amorphous indium gallium oxide with an atomic In:Ga ratio of 1:2, Ga atom (neighbours O at 1.75, 1.79 and 1.82 Å; nearest metal Ga at 2.84 Å; 2.15 Å from the defect) at an O vacancy (charge +2; the missing O was bonded to 2 Ga; nearest metals Ga at 2.2 Å, Ga at 2.7 Å, Ga at 2.9 Å, In at 3.4 Å and In at 3.5 Å) by HSE06 on r2SCAN geometries (remark: such values missed their lab check; a learned potential made the glass) => quadrupole coupling C_Q of ⁷¹Ga 64.3 MHz, field-gradient asymmetry η 0.49
Ti (P63/mmc), S at a vacancy trap site by RPBE on rescaled r2SCAN geometries (remark: not checked against measurements) => log10 of the vacancies per host atom needed to trap half of the S (100 °C) -17.8, log10 of the vacancies per host atom needed to trap half of the S (400 °C) -10.3, log10 of the vacancies per host atom needed to trap half of the S (800 °C) -6.9
clean (10-10) face of InN, reaction Ga(C2H5)3(g) → Ga(C2H5)2* + C2H5* (dissociative adsorption; Ga(C2H5)2 goes to the N atom and C2H5 to the In atom) at two bonded surface atoms (bare In and bare N), 1.61 nm² surface cell by transition-state theory on r2SCAN+rVV10 (remark: this method missed its lab check on barriers) => log10 of the rate constant of crossing the barrier in s⁻¹ (from the adsorbed state, 400 °C) 11.7, log10 of the rate constant of crossing the barrier in s⁻¹ (from the adsorbed state, 550 °C) 11.9, log10 of the rate constant of crossing the barrier in s⁻¹ (from the adsorbed state, 700 °C) 12.0
polar orthorhombic (Pca21) HfO2 with Ag on 6.25% of the cation sites and compensating vacancies on 4.69% of the O sites, cell and ions relaxed to zero stress, single Hf30Ag2O61 SQS cell by HSE06 on r2SCAN+rVV10 geometries (remark: not checked against measurements) => calculated band gap (counting any defect levels) 3.94 eV
Rh (Fm-3m), substitutional-interstitial Al-H pair (Al on the Rh site), 108-site cell, d_pair = 2.12 Å, 4 host neighbors in common, CN(H–Rh) = 5 by RPBE on rescaled r2SCAN geometries (remark: not checked against measurements) => binding energy (positive if they attract) -0.114 eV
C (Fd-3m), Ga_C center, charge +1, spin 1, about C3v symmetry, nucleus: C with 3 C at 1.49 to 1.51 Å and 1 Ga at 1.82 Å, with the most spin, mean of 3 alike by HSE (remark: probably depends on the cell's size) => isotropic ¹³C hyperfine coupling a 14.0 MHz, axial ¹³C hyperfine coupling b (A∥ = a + 2b) 14.9 MHz, net spin on the atom (in its Voronoi cell) 0.245 electrons, net s spin on the atom (in its PAW sphere) 0.009 electrons, net p spin on the atom (in its PAW sphere) 0.166 electrons
HfZrO4 (Pc), Si on Hf's site next to W on Hf's site, polar orthorhombic phase, Hf and Zr in alternate (001) planes, charge -1, spin 3/2, about C1 symmetry, nucleus: Zr with 7 O at 2.06 to 2.30 Å, 3.34 Å from the atom with the most spin by r2SCAN on HSE06 geometries (remark: hardly checked against measurements for such a metal; the isotropic part lacks core polarization; in a test radical the isotropic part was over 25% off the all-electron value) => axial ⁹¹Zr hyperfine coupling b (A∥ = a + 2b) 0.27 MHz
W2C (P-31m), O_i migration, in the (001) plane, along the fastest direction, H2O and H2 at 1 bar each, hypothetical dilute solid solution with no compound phases by r2SCAN + harmonic transition-state theory (remark: not checked against measurements) => log10 of the permeability in atoms/(m s) (100 °C) -19.0, log10 of the permeability in atoms/(m s) (400 °C) -1.7, log10 of the permeability in atoms/(m s) (800 °C) 6.4